Calculated properties

crystal; symmetry; functional; remark; hole effective mass (harmonic mean over directions) [m0]
lithium lanthanum titanium oxide (LiLaTi2O6); I-42m, #121; DFT (PBE); doubtful; 2.274